Simulation summary

## CoNiCuGe2 [Pmma]
DFT-r2SCAN results
⟨q_Bader⟩(Co): -0.09 e
⟨q_Bader⟩(Ni): -0.15 e
⟨q_Bader⟩(Cu): 0.03 e
⟨q_Bader⟩(Ge): 0.10 e

## FeOF [P4_12_12]
r2SCAN+U results
magnetic moment per atom: 0.00 μB per atom